Computed values

Formula  Case  Theory  Remark  Isotropic ⁶⁹Ga hyperfine coupling a [MHz]  Axial ⁶⁹Ga hyperfine coupling b (A∥ = a + 2b) [MHz]
wurtzite gallium(III) nitride  nearest-neighbor B$_\text{Ga}$–Ca$_\text{Ga}$ pair, charge 0, spin 1/2, about Cs symmetry, nucleus: Ga with 4 N at 1.88 to 1.96 Å, 1.96 Å from the atom with the most spin, mean of 2 alike  PBEsol on HSE06 geometries  the isotropic part lacks core polarization  -80.1  -1.93